Calculated properties

Formula; Case; Method; Migration barrier [eV]
perovskite barium stannate; O diffusion via vacancies, ion charge: -2, path: the easiest; HSE06 on a learned potential's paths; 0.79